O vacancy in amorphous In–Ga–Zn–O with a cation ratio In:Ga:Zn of 1:1:4, 156-atom model no. 6 by r²SCAN + transition-state theory (remark: a learned potential made the glass; not checked against measurements; corrected for the glass's own relaxation) => log₁₀ Dq (cm² s⁻¹), q = +2, at 100 °C -21.7, log₁₀ Dq (cm² s⁻¹), q = +2, at 200 °C -17.5, log₁₀ Dq (cm² s⁻¹), q = +2, at 300 °C -14.8, log₁₀ Dq (cm² s⁻¹), q = +2, at 400 °C -12.8
tungsten trioxide (P21/c, no. 14), H at the O position, occupying 4e with 2 W neighbours at an average 1.91 Å by r2SCAN => Bader charge of the H atom in charge state +1 -0.48 e